Computed values

With r2SCAN meta-GGA, we obtain for Al on the Hf site paired with Sr on the Hf site in baddeleyite-type hafnium(IV) oxide (remark: the host may rearrange around Al_Hf–Sr_Hf(0); the host may rearrange around Al_Hf–Sr_Hf(-1)) a transition level above valence band (0/-1) of 0.06 eV.
With HSE06 hybrid DFT, we obtain for interstitial H in ZnS [P3m1] a transition level above valence band (+1/-1) of 2.21 eV and a transition level below conduction band (+1/-1) of 1.18 eV.
With HSE06 hybrid DFT, we obtain for a Se-site vacancy in Tl2GeSe3 [P-1, no. 2] (site 2i at 0.24 0.78 0.08) (remark: further charges may be stable; From another starting structure this defect rearranged the whole cell, so a lower form exists, its energies are upper limits, and its levels may be wrong) a transition level above valence band (+2/0) of 0.18 eV and a transition level below conduction band (+2/0) of 1.41 eV.
Calculations on Al on Hf's site in HfZrO4 [P-1] with r²SCAN with HSE06 band edges yield a transition level above valence band (0/-1) of 1.09 eV and a transition level below conduction band (0/-1) of 4.29 eV.